Computed values

Task: estimate the RPBE result for Ir5Os2W5(001) surface (P2/m, monoclinic) (slab: large).
Answer: RPBE adsorption energy of N -1.03 eV, RPBE adsorption energy of O -1.04 eV and nitrogen adsorption energy minus oxygen adsorption energy calculated with the RPBE functional 0.00 eV

Q: What does RPBE give for C5Cr7(311) surface (C2/m, monoclinic) (slab: large)?
A: The RPBE adsorption energy of N is -0.99 eV, the RPBE adsorption energy of O is -0.31 eV and the nitrogen adsorption energy minus oxygen adsorption energy calculated with the RPBE functional is -0.68 eV.

Task: estimate the RPBE result for the (113) surface of CaYHf8C3N7 (P2/m).
Answer: RPBE adsorption energy of N 0.02 eV

Task: estimate the RPBE result for the (10-10) surface of Ra3H (P6322).
Answer: RPBE adsorption energy of N -0.64 eV

Q: What does RPBE give for NiPRu(111) surface (F-43m, cubic)?
A: The RPBE adsorption energy of N is 0.71 eV, the RPBE adsorption energy of O is 0.89 eV and the nitrogen adsorption energy minus oxygen adsorption energy calculated with the RPBE functional is -0.18 eV.

Task: estimate the RPBE result for CuYZn(101) surface (Pnma, orthorhombic).
Answer: RPBE adsorption energy of N -1.23 eV

Q: What does RPBE give for CuAu-ordered AlAs2Ga(112) surface?
A: The RPBE adsorption energy of N is 0.90 eV.

Task: estimate the RPBE result for Ru2SnTm2(11-1) surface (C2/c, monoclinic).
Answer: RPBE adsorption energy of N -0.96 eV

Task: estimate the RPBE result for Be2Fe(0001) surface (P3m1, trigonal).
Answer: RPBE adsorption energy of N -0.69 eV

Q: What does RPBE give for the (0001) surface of Ac2NF (R-3m)?
A: The RPBE adsorption energy of N is -1.33 eV.

Task: estimate the RPBE result for BCo3(001) surface (I4/mcm, tetragonal) (slab: large).
Answer: RPBE adsorption energy of N -0.66 eV, RPBE adsorption energy of O -0.44 eV and nitrogen adsorption energy minus oxygen adsorption energy calculated with the RPBE functional -0.22 eV

Task: estimate the RPBE result for C6Hf5Ti (C2/m, monoclinic).
Answer: RPBE adsorption energy of N -0.01 eV